Computed values

1. bare Mo(110) versus amorphous SiO2 with 4.1 OH per nm², initial uptake of MoO2Cl2 after the inhibitor (diethylamino)trimethylsilane (100 Pa; a layer with a one-molecule gap in each cell wherever it stays), precursor at 10 Pa: transition-state theory on optB88-vdW//r²SCAN+rVV10 (no better than guessing on published processes) (remark: r2SCAN+rVV10 missed its lab check on sticking probabilities; first steps on ideal surfaces, not a film's selectivity; one patch of a glass that a learned potential made; the slab has a lower form; this approach missed its lab check on selectivity; uptake on Mo(110) may be too high) log10 of the uptake rate ratio of Mo(110) to SiO2 at 250 °C 5.6